As measured, SiO2 (amorphous) has an ionisation energy of 9.4 eV.
Q: What does GGA-PBEsol give for a (100) slab of rutile-type silicon dioxide (4.2-Å-thick slab)?
A: The ionization energy is 8.89 eV.

Q: What does GGA-PBE give for GdCuAs2 (space group P4/nmm) (remark: doubtful)?
A: The spin polarisation near the Fermi level is -0.04 %.